First-principles data

When NiAl (CsCl structure, Pm-3m) is measured, the band gap is 0 eV (metallic, no gap). Within r2SCAN+rVV10, monoclinic nickel monoaluminide (C2/m) is found to have a calculated E_g of 0.00 eV.
monoclinic Sr2HfZrN4 (C2/m) was studied in DFT-PBEsol, where its mean atomic volume equals 14.1 Å³/atom.
Within DFT (LDA), a neutral Ge-on-Te antisite (site 4 of 4) in trigonal GST147 (36-atom cell) is found to have a calculated electronic gap between occupied and empty levels of 0.000 eV.
hexagonal TaW2C3 (P-6m2) was studied in DFT-PBE, where its density of states within about 0.4 eV of the Fermi energy equals 0.369 states/eV per atom.